DFT results

Within r²SCAN+rVV10, a Si atom (in C3H9Si; bonded to 3 C, and to As of the surface) of the adsorbed product of the step SiMe3(NMe2) → SiMe3* + NMe2* on bare GaAs(110) (coverage 0.74 per nm²) (remark: the product may have lower forms) is found to have a min. Si-C bond distance of 1.86 Å, a d_max(Si–C) of 1.87 Å, a Si(adsorbate)-As(surface) bond distance of 2.38 Å and a z coordinate relative to the highest non-hydrogen atom of the slab without adsorbate of 1.8 Å.
Within r²SCAN+rVV10, a Si atom (in C3H9Si; bonded to 3 C, and to N of the surface) of reacted SiMe4 (split into C3H9Si (on Al and N) and CH3 (on Al)) on pristine AlN(101̄0) (coverage 1.08 per nm²) (remark: other products may be lower) is found to have a min. Si-C bond distance of 1.87 Å, a d_max(Si–C) of 1.94 Å, a Si(adsorbate)-N(surface) bond distance of 1.76 Å and a z coordinate relative to the highest non-hydrogen atom of the slab without adsorbate of 1.8 Å.